Calculated properties

compound & symmetry & system & theory & result \\
\hline
WRuIrCo & Pmmm & - & r2SCAN & density 16.59 g/cm³; mean distance to the nearest neighbour 2.643 Å; lattice constant a 3.715 Å; lattice constant b 3.761 Å; lattice constant c 3.840 Å; mean distance from the W site to its 12 nearest neighbours 2.667 Å \\
C$_{2}$NbTa & Cm, #8 & uniaxially strained by -3% along [100] & PBE & longest distance from C to its first shell of neighbours 2.250 Å; mean transverse strain 0.802 % \\